Calculated properties

Q: What does DFT-PBEsol give for the (110) surface of Ir2PtNiAl4 [P4mm] (10.4 Å film)?
A: The WF is 4.98 eV.

Q: What does DFT (r2SCAN) give for a (001)-oriented surface of orthorhombic FeSb2 [Pnnm, No. 58] (7.8 Å thick) (remark: doubtful)?
A: The WF is 4.38 eV.